When an O atom (bonded to 1 In, 1 Ga and 2 Zn; 3.14 Å from the defect) at an O vacancy (charge 0; the missing O was bonded to 1 Ga and 2 Zn; nearest metals Zn at 1.5 Å, Ga at 1.7 Å, Zn at 1.9 Å, Zn at 3.2 Å and Zn at 3.5 Å) in amorphous InGaZnO4 (cooled at 3 K/ps) is calculated with LAK on r²SCAN geometries (remark: such values missed their lab check; a learned potential made the glass), the ¹⁷O QCC (C_Q) is -3.07 MHz. When an O atom (bonded to 2 In and 1 Ga; 3.04 Å from the defect) at interstitial H (charge +1; as a hydroxyl; nearest metals Ga at 2.4 Å, In at 2.6 Å, In at 2.7 Å, In at 2.9 Å and In at 3.0 Å) in a-In–Ga–Zn–O with cation ratio In:Ga:Zn = 1:2:1 is calculated with LAK on r²SCAN geometries (remark: such values missed their lab check; a learned potential made the glass), the ¹⁷O QCC (C_Q) is 3.71 MHz. When an O atom (bonded to 2 In and 2 Zn; 3.98 Å from the defect) at interstitial H (charge -1; as a hydroxyl; nearest metals In at 2.6 Å, Zn at 2.6 Å, In at 2.6 Å, Zn at 2.7 Å and In at 2.9 Å) in amorphous indium-zinc oxide (1:1 In:Zn) is calculated with HSE06 on r²SCAN geometries (remark: such values missed their lab check; a learned potential made the glass; it may ionize in a larger cell; metals trap two of the electrons, and in HSE06 such forms are almost never as stable as charge +1), the ¹⁷O QCC (C_Q) is 2.79 MHz. When an O atom (of a hydroxyl; neighbours Ga at 1.90 Å (which has 5 O), Zn at 1.96 Å (4 O); H at 0.981 Å; 0.98 Å from the defect) at interstitial H (charge -1; as a hydroxyl; nearest metals Zn at 2.4 Å, Ga at 2.5 Å, Zn at 3.0 Å, In at 3.2 Å and Ga at 3.3 Å) in a-In–Ga–Zn–O with cation ratio In:Ga:Zn = 4:2:3 is calculated with LAK on r²SCAN geometries (remark: such values missed their lab check; a learned potential made the glass; it may ionize in a larger cell; metals trap two of the electrons, and in HSE06 such forms are almost never as stable as charge +1; includes a lasting rearrangement of the glass), the ¹⁷O QCC (C_Q) is 6.82 MHz and the quadrupole asymmetry parameter η is 0.83. We ran LAK on r²SCAN geometries on an O atom (bonded to 2 In and 2 Zn; 2.83 Å from the defect) at interstitial H (charge -1; as H on metal; nearest metals Zn at 1.7 Å, Ga at 1.7 Å, Zn at 2.3 Å, Zn at 2.7 Å and Ga at 3.1 Å) in a-In–Ga–Zn–O with cation ratio In:Ga:Zn = 4:1:1 (remark: such values missed their lab check; a learned potential made the glass; usually not the lowest form at this charge) and found that its ¹⁷O QCC (C_Q) is -1.90 MHz. When an O atom (bonded to 4 In; 3.20 Å from the defect) at an O vacancy (charge +2; the missing O was bonded to 4 In; nearest metals In at 2.2 Å, In at 2.5 Å, In at 2.9 Å, In at 3.0 Å and In at 3.6 Å) in amorphous In2O3 (a-In2O3) is calculated with LAK on r²SCAN geometries (remark: such values missed their lab check; a learned potential made the glass), the ¹⁷O QCC (C_Q) is 2.78 MHz. We ran LAK on r²SCAN geometries on an O atom (bonded to 3 In at 2.04 to 2.11 Å) in a-In–Ga–Zn–O with cation ratio In:Ga:Zn = 2:1:2 (quenched structure 4, no defects) (remark: such values missed their lab check; a learned potential made the glass) and found that its ¹⁷O QCC (C_Q) is 3.14 MHz. When an O atom (bonded to 3 Ga; 3.69 Å from the defect) at interstitial H (charge +1; as a hydroxyl; nearest metals Ga at 2.3 Å, Ga at 2.3 Å, Ga at 2.8 Å, Ga at 2.8 Å and Ga at 3.2 Å) in amorphous Ga2O3 (a-Ga2O3) is calculated with HSE06 on r²SCAN geometries (remark: such values missed their lab check; a learned potential made the glass), the ¹⁷O QCC (C_Q) is 4.89 MHz.